DFT results

Crystal	Symmetry	Case	Theory	Remark	Result
the reaction Ir(EtCp)(CO)2* + O* → Ir(CO)2* + cyclo[C(CH2CH3)(O)CHCHCHCH]* on Ir(111) precovered with 7.4 O per nm²	-	1.61 nm² cell	harmonic transition-state theory on r2SCAN+rVV10//rev-vdW-DF2	the same calculation in rev-vdW-DF2 missed its lab check on clean surfaces' barriers; the barrier may be too low, as DFT didn't follow the whole path; DFT didn't follow the whole path; may be too fast, as any rise to the separated fragments isn't counted	common logarithm of the rate constant of the forward reaction in s⁻¹ per site, at 200 °C and unit coverages -2.8; common logarithm of the rate constant of the forward reaction in s⁻¹ per site, at 300 °C and unit coverages 0.0; common logarithm of the rate constant of the forward reaction in s⁻¹ per site, at 400 °C and unit coverages 2.0
reaction TiF4(g) + 3/2 (CH3)3CNH2(g) → TiN(s) + CH3C(CH2)CH3(g) + 1/2 CH3C(CH3)NH(g) + 1/6 CH3CHCH2(g) + 4 HF(g)	-	-	RPBE//rev-vdW-DF2	this method missed its lab check, putting depositions too far uphill	reaction energy (electronic) 4.39 eV; reaction Gibbs energy at 200 °C with all gaseous species at partial pressures of 1 bar 2.01 eV; reaction Gibbs energy at 300 °C with all gaseous species at partial pressures of 1 bar 1.58 eV; reaction Gibbs energy at 400 °C with all gaseous species at partial pressures of 1 bar 1.13 eV
reaction Ni(CH2CHCH)* → Ni* + CH2CHCH* on Ni-terminated δ-Ni2Si(100) (axes b < a < c) precovered with 8.6 SiCl per nm²	-	surface cell area 1.05 nm²	rev-vdW-DF2	the layer has a lower arrangement that the search missed; the barrier may be far too high, as the path may not begin at the reactant's lowest pose; the saddle has no imaginary mode on a rigid slab; the layer rearranges into a higher form than its reference, and a lower one may exist	d(Ni–C) at the transition state for the bond being cleaved 2.63 Å; total net Bader charge of the adsorbed species in the TS geometry -0.76 e; zero-point energy correction to the forward activation energy -0.04 eV
the aqueous cleavage of the Si-O bond of Si(OSiH3)3-OH (a cluster model of SiO2) by HO2⁻ (keeping its O-O bond)	-	3 further explicit waters, etchant at 1 mol/L, associative path	LC-ωPBE-D3(BJ)/SMD//B3LYP-D4	this method missed its lab check	activation free energy from the separated reactants to the first transition state (Si–O bond formation) at 25 °C 34.4 kJ mol⁻¹; G_rel of the 1st intermediate (adduct, T = 25 °C, referenced to separated reactants) 8.2 kJ mol⁻¹; free energy of the hydrogen-transfer transition state TS2 with respect to the isolated reactants at 25 °C 43.7 kJ mol⁻¹; ΔG(separated reactants → adduct Int2) at 25 °C 40.9 kJ mol⁻¹; Gibbs energy ΔG of the Si–O bond-breaking transition state TS3 at 25 °C referenced to infinitely separated reactants 55.5 kJ mol⁻¹
GaSb	-	Vac_Ga-Vac_Sb, charge -2, atom: Sb with 3 Ga at 2.64 Å, 2.3 Å from the defect	HSE06 ΔSCF on r2SCAN geometries	such values missed their lab check, which had only other elements; one k-point can split like atoms by about 0.3 eV	change in antimony 3d binding energy from its perfect-crystal value -0.98 eV
tetragonal TiAlN2	#141	In diffusion by exchange with a vacancy, ordered alloy, substitutional on the N site, paired with a N vacancy	DFT (r2SCAN)	not checked against measurements; an upper bound; activation energies built on it missed their lab check	diffusion barrier along [010] 3.62 eV; upper limit on the migration energy for diffusion in all three dimensions 3.70 eV; highest saddle-point energy for solute jumps, relative to the most stable solute–vacancy pair 1.89 eV
the aqueous cleavage of the Si-Si bond of SiH2(SiH3)-SiH3 (a cluster model of silicon) by F⁻	-	no further explicit waters, etchant at 1 mol/L, associative path	ωB97M-V/SMD//B3LYP-D4	this method missed its lab check; the change with temperature is unreliable; rough, as its top isn't a saddle; with so few waters the barrier may be far off	ΔG‡(80 °C, largest rise from reactants or any earlier minimum) 51.1 kJ mol⁻¹; common logarithm of the transition-state theory (TST) rate per bond per second in 1 molar etchant at 80 °C 5.3
clean InP(110) slab	-	reaction In(CH3)3(g) → In(CH3)2* + CH3* (dissociative adsorption; In(CH3)2 goes to the P atom and CH3 to the In atom) at two top atoms that face each other across a trough (bare In and bare P), 1.47 nm² supercell	r2SCAN+rVV10	its k-points omit Γ, so the gap may be too wide	position of the slab's highest filled level on the vacuum scale prior to the reaction step -5.62 eV; energy of the slab's lowest unoccupied state relative to the vacuum level before reaction -3.66 eV
rutile TiO2	-	point defect Ru_Ti, total magnetic moment 1 μB for q = +3 and 2 μB for q = +2	HISS	depends on the cell's size; such values missed their lab check	ΔE_rel at q = +3, initial geometry q = +2 0.75 eV; Huang–Rhys factor for lattice relaxation after the charge-state change +2 → +3, evaluated in charge state +3 22; accepting-mode phonon energy ħΩ for charge state +3, along the +3/+2 configuration coordinate 26 meV; ΔE_rel at q = +2, initial geometry q = +3 0.96 eV; Huang–Rhys factor for lattice relaxation after the charge-state change +3 → +2, evaluated in charge state +2 28; accepting-mode phonon energy ħΩ for charge state +2, along the +3/+2 configuration coordinate 28 meV
monoclinic HfO2	P21/c	Mg on Hf's site next to interstitial H, net spin 1 μB at charge 0 and 0 μB at charge -1	HISS	one charge is never the lowest (negative U); such values missed their lab check	accepting-mode phonon energy ħΩ for charge state 0, along the 0/-1 configuration coordinate 28 meV; ΔE_rel at q = -1, initial geometry q = 0 1.73 eV; Huang–Rhys factor for lattice relaxation after the charge-state change 0 → -1, evaluated in charge state -1 50; accepting-mode phonon energy ħΩ for charge state -1, along the 0/-1 configuration coordinate 31 meV; emission FWHM at 0 K for electron capture in charge state 0 0.60 eV
bare Co(0001)	-	surface Co atom (bonded to H and 9 Co; level with the adsorbate-free surface's top heavy atom; one of 2 alike) beside the adsorbed product of the step OH* → O* + H* (earlier: OH is adsorbed alone), coverage 1.19 per nm²	r2SCAN ΔSCF on r2SCAN+rVV10 geometries	the product may have lower forms; about the mean of a spin-split line	Co 2p3/2 core-level shift with respect to the substrate line -0.10 eV; Co 2p3/2 BE shift from the substrate line (initial-state part only) -0.10 eV; final-state (screening) contribution to the Co 2p3/2 binding energy shift from the substrate line 0.00 eV
alpha-quartz SiO2	-	F_O-H_i, total magnetic moment 1 μB for q = +1 and 0 μB for q = 0	hybrid DFT (HSE06)	one charge is never the lowest (negative U)	donor level (0/+1) above Ev 1.19 eV; donor ionization energy (0/+1) 6.63 eV
GaAlAs2 (P-4m2) with a substitutional Se concentration of 6.8×10²⁰/cm³ (3.12% of As lattice sites)	-	non-SOC calculation, ordered alloy host at its undoped r2SCAN lattice constants, periodic neutral impurity array	LAK on r2SCAN geometries	the same calculation in HSE06 missed its lab check; the sampled k-points may miss some valleys	EF − EV 2.212 eV; optical band gap widening 0.264 eV; optical effective mass of electrons m*_opt 0.356 mₑ; unscreened plasma frequency 1.63 eV
gas-phase silylation reaction VOCl3 + Si2Cl6 → VO(SiCl3)Cl2 + SiCl4	-	-	ωB97X-D3(BJ)	-	new Si–Cl bond length in the second product 2.02 Å; Mayer bond order between the newly bonded Si and Cl atoms in the second product 1.25; Hirshfeld charge on Si in the second product 0.34 e
c-In2O3	-	point defect As_O, total magnetic moment 1 μB for q = +4 and 0 μB for q = +3	DD-r2SCAN	it has rearranged away from the named sites; one charge is never the lowest (negative U); such values missed their lab check	vertical photoluminescence energy for electron capture at charge +4 0.54 eV; vertical optical ionization energy, electron to the conduction band, initial charge state +3 2.59 eV
galena (PbS)	Fm-3m	B on S's site, in the growth that favours it most, with chemical potentials relative to the elements of -0.15 eV for B and -1.34 eV for S	r2SCAN+rVV10 with HSE06 band edges	not checked against measurements	defect formation energy at the valence band maximum (q = +3) 2.26 eV; defect formation energy at the valence band maximum (q = +2) 2.91 eV; defect formation energy at the valence band maximum (q = -1) 4.48 eV; defect formation energy at the valence band maximum (q = -2) 4.72 eV; defect formation energy at the valence band maximum (q = -3) 5.02 eV
cubic BN	#216	point defect B_N, charge +3, spin 1/2, about C1 symmetry, nucleus: B with 4 N at 1.53 to 1.61 Å, 2.32 Å from the atom with the most spin	hybrid DFT (HSE06)	this charge is never the stable one; in a test radical the isotropic part was over 25% off the all-electron value	¹¹B Fermi contact term A_iso 13.9 MHz; A_dip(¹¹B) (A∥ = A_iso + 2A_dip) 1.47 MHz
surface reaction SiH4* → SiH3* + H* over IrSi(011), Si-terminated, axes b < a < c, with a preadsorbed F density of 5.7 per nm²	-	surface cell area 1.57 nm²	RPBE//rev-vdW-DF2	the layer has a lower arrangement that the search missed; the saddle has no imaginary mode on a rigid slab; the surface itself rearranges; the layer rearranges into a lower form than its reference	saddle-point energy with respect to the gaseous reactant -0.47 eV
Si	-	Bi_Si-Pt_Si, net magnetization 1 μB (q = 0), 0 μB (q = -1), metastable geometry for q = -1	hybrid DFT (HSE06)	the spin is unsure; such energies were too low in their lab check	vertical photoluminescence energy for electron capture at charge 0 0.19 eV; vertical optical ionization energy, electron to the conduction band, initial charge state -1 0.34 eV; vertical transition energy for radiative hole capture, initial charge state -1 0.80 eV; vertical hole photoionization energy of the defect in charge state 0 0.95 eV
a 6-atom Mo cluster on bare α-MoO3(010)	-	unreacted with the surface	HSE06+D3(BJ)//r2SCAN+rVV10	the same calculation in r2SCAN+rVV10 missed its lab check; an atom lies within the surface; a larger cell may hold a lower, longer shape; the program warned about an electronic state	heaped or upright minus flat-lying energy difference -0.91 eV
reaction HfCp2Cl2* + H* → HfCpCl2* + CpH* on Hf/N-terminated HfN(100)	-	-	harmonic transition-state theory on rev-vdW-DF2	this method missed its lab check on barriers; only an estimate, as no saddle converged	log10 kb (s⁻¹ per site, unit coverages) at 300 °C -2.6
GaN	-	B_Ga-P_N, charge +1, spin 1/2, about Cs symmetry, nucleus: P with 1 B at 2.15 Å and 3 Ga at 2.25 to 2.26 Å, part of the defect and with the most spin	PBEsol on HSE06 geometries	this charge is never the stable one; the isotropic part lacks core polarization; in a test radical the isotropic part was over 25% off the all-electron value	isotropic ³¹P hyperfine coupling constant 163 MHz; ³¹P anisotropic hyperfine coupling constant b (A∥ = a + 2b) 111 MHz
Ge(100)-(2×1), with one H on each dimer atom, after adsorbing 12.5 O per nm²	-	removal of one surface atom as GeO(g), 1.28 nm² cell	r2SCAN+rVV10	not checked against measurements; a rebuilt layer, which a real surface needn't reach; an upper bound	E_removal (easiest site found, any ligands from the surface) 4.89 eV
monolayer MoS2 with an adsorbed Re_5 cluster	-	most stable cluster geometry obtained, surface reaction not included	rev-vdW-DF2	the same calculation in r2SCAN+rVV10 missed its lab check; the intact adatom is only metastable; rests on an intact structure that is metastable against reacting with the surface; the program warned about an electronic state	energy required to detach a single atom from the cluster onto the bare surface as an isolated adatom 3.75 eV